First-principles data

Compound; Case; Functional; Remark; Surface stress fxx (x along the 5.23 Å cell edge, tensile > 0) [N/m]; τ⊥ (surface stress normal to the 5.23 Å cell edge, tension positive) [N/m]; Absolute value of the shear surface stress τxy with x parallel to the 5.23 Å lattice vector [N/m]
6-cation-layer free-standing (100) slab of α-PbO2-structured SnO2 (Pbcn); Miller indices referred to a 4.7 × 5.7 × 5.2 Å cell, 2 HF adsorbed per 30 Å² surface cell on each side; r²SCAN+rVV10; not checked against measurements; -0.57; 0.88; 0.00
freestanding ZrO2 membrane with (-101) faces and 8 cation layers, derived from the monoclinic P21/c polymorph; adsorbate density 3 HF/35 Å² on each face; r²SCAN+rVV10; not checked against measurements; 1.69; -0.96; 0.00